| Formula | Symmetry | expt. | Theory | Formation energy per atom [eV atom⁻¹] |
|---|---|---|---|---|
| Tm3GaO6 | Cmc21, no. 36 | - | DFT (r2SCAN) | -3.53 |
| Ag2HgSiS4 | I-42m, no. 121 | - | DFT (r2SCAN) | -0.42 |
| Ti2Co3Ni3 | P63/mmc, no. 194 | - | DFT (r2SCAN) | -0.30 |
| columbite FeNb2O6 | - | - | DFT (r2SCAN) | -2.58 |
| ZnInGa2As3Te | Pmn21 | - | r²SCAN+rVV10 | -0.42 |
| Fe2P | R-3m, no. 166 | Fe2P (P-62m): formation enthalpy -160.2 kJ/mol, or -0.5535 eV/atom (298 K) | DFT (r2SCAN) | -0.21 |
| UB6O12 | R-3 | - | DFT (r2SCAN) | -2.60 |
| Zn24Cr7UN32 | Cm, no. 8 | - | DFT (r2SCAN) | -0.28 |
| BaAg2SiSe4 | Ama2, no. 40 | - | r²SCAN+rVV10 | -0.90 |
| CsPaTeO6 | Imma, no. 74 | - | DFT (r2SCAN) | -2.43 |
| TlFe(CO3)(SeO3) | P31c, no. 159 | - | r²SCAN+U+rVV10 | -1.29 |
| YAlO3 | Pnma, no. 62 | formation enthalpy -1813.4 kJ/mol (perovskite, 298 K) | hybrid DFT (HSE06) | -3.47 |
| Fe2Co3Pd5 | P4/mmm, no. 123 | - | DFT (r2SCAN) | -0.08 |
| YPd | Pnma, no. 62 | YPd (phase not stated): formation enthalpy -190 kJ/mol (298 K, high temperature calorimetry) | DFT (r2SCAN) | -0.92 |
| Tl2HfO3 | Cmcm | - | DFT (r2SCAN) | -2.17 |
| Zn4Ga7O4N7HF | Pmn21, no. 31 | - | HSE06+D3 | -1.04 |
| NaBaScWO6 | F-43m, no. 216 | - | hybrid DFT (HSE06) | -2.77 |
| Co18Ni14IrCu8Au2 | R-3m, no. 166 | - | DFT (r2SCAN) | 0.04 |
| ScHf2Ti3N6 | C2/m, no. 12 | - | DFT (r2SCAN) | -1.97 |
| NaSr4SnSe2S2 | P-42m, no. 111 | - | DFT (r2SCAN) | -1.94 |
| PtIn | P6/mmm, no. 191 | - | DFT (r2SCAN) | -0.61 |
| NdTaO4 | I-4, no. 82 | - | DFT (r2SCAN) | -3.39 |
| Ba8Hf6O19(O2) | P1, no. 1 | - | DFT (r2SCAN) | -3.44 |
| Zr5W2Ge2C6 | P63/mmc, no. 194 | - | DFT (r2SCAN) | -0.61 |
| Sr6Ta5O18 | R-3, no. 148 | - | DFT (r2SCAN) | -3.29 |
| Ir2Nb9N8 | R3m | - | DFT (r2SCAN) | -1.12 |
| ThScAl | I4/mmm, no. 139 | - | DFT (r2SCAN) | -0.25 |
| Ti3AlSi2 | Pnma, no. 62 | - | DFT (r2SCAN) | -0.64 |
| PdVTe2 | Pmna, no. 53 | - | r²SCAN+rVV10 | -0.37 |
| BaPaWN4 | P4/nmm, no. 129 | - | r²SCAN+rVV10 | -1.40 |
| MnFe4NiAl4 | R3m, no. 160 | - | DFT (r2SCAN) | -0.27 |
| Li3AlP2 | Cmce, no. 64 | - | DFT (r2SCAN) | -0.86 |